compound; space group; system; method; remark; result; measured
strontium carbonate; R32, No. 155; -; HSE06+BSE; -; "exciton binding energy (lowest direct state) 2.725 eV; energy of the lowest optically active exciton 5.526 eV; refractive index at 589 nm including excitonic effects 1.688"; SrCO3 (Pnma): refractive index 1.61 (at 589 nm)
C5H10N2Se2; C2/c, No. 15; at the lattice parameters of C5H10N2S2; HSE06+BSE; -; exciton binding energy (lowest direct state) 1.316 eV; -
RbTaBr6; R-3m, No. 166; -; HSE06+BSE; -; "exciton binding energy (lowest direct state) 1.865 eV; energy of the lowest optically active exciton 1.987 eV"; -
xenon; P6_3/mmc, No. 194; -3.6% biaxial strain parallel to (0001), zero out-of-plane strain; HSE06+BSE; -; "exciton binding energy (lowest direct state) 1.350 eV; energy of the lowest optically active exciton 6.009 eV; refractive index at 589 nm including excitonic effects 1.611"; "unstrained Xe (fcc, Fm-3m): exciton binding energy 1.02 eV (Wannier series Rydberg from n>1 states; n=1 exciton deviates, exciton series spectra); unstrained Xe (solid, Fm-3m): refractive index 1.443 (at 546.1 nm, solid at the triple point)"
thiourea (CH4N2S); Pnma; +2.4% uniaxial strain along [001]; HSE06+BSE; -; "exciton binding energy (lowest direct state) 1.550 eV; energy of the lowest optically active exciton 3.718 eV; refractive index at 589 nm including excitonic effects 1.969"; -
Pb2CaB6O12; R-3, No. 148; -1.5% biaxial strain parallel to (0001); HSE06+BSE; -; "exciton binding energy (lowest direct state) 0.833 eV; refractive index at 589 nm including excitonic effects 1.994"; -
LaTiTaO6; P-31c; -; HSE06+BSE; doubtful; "exciton binding energy (lowest direct state) 0.829 eV; energy of the lowest optically active exciton 4.463 eV; refractive index at 589 nm including excitonic effects 2.237"; -
In3VO7; R3m; -2% biaxial strain in the (0001) plane; HSE06+BSE; -; "exciton binding energy (lowest direct state) 1.383 eV; energy of the lowest optically active exciton 3.488 eV; refractive index at 589 nm including excitonic effects 2.048"; -
RbFeO6I; P312, No. 149; under an applied pressure of 5 GPa; HSE06+BSE; -; "exciton binding energy (lowest direct state) 2.250 eV; energy of the lowest optically active exciton 2.417 eV"; -
tetragonal LaVO4; I41/amd; -2% uniaxial strain along [100]; HSE06+BSE; doubtful; "exciton binding energy (lowest direct state) 1.030 eV; energy of the lowest optically active exciton 3.971 eV; refractive index at 589 nm including excitonic effects 2.120"; -
krypton; Fm-3m, No. 225; -; HSE06+BSE; -; "exciton binding energy (lowest direct state) 2.014 eV; energy of the lowest optically active exciton 6.635 eV; refractive index at 589 nm including excitonic effects 1.478"; Kr (solid, Fm-3m): exciton binding energy 1.5 eV (Frenkel exciton ground state), refractive index 1.367 (at 589 nm, 67 K)
Fr2NiH4; I4/mmm, No. 139; under an applied pressure of 1.5 GPa; HSE06+BSE; -; "exciton binding energy (lowest direct state) 1.672 eV; energy of the lowest optically active exciton 1.900 eV; onset energy of strong light absorption (abs. coeff. 10/μm) 1.889 eV"; -